## orthorhombic AlGaIn2N4 (Imm2, #44), +2% biaxial strain in the (001) plane
r2SCAN results
effective mass of electrons: 0.15 m_0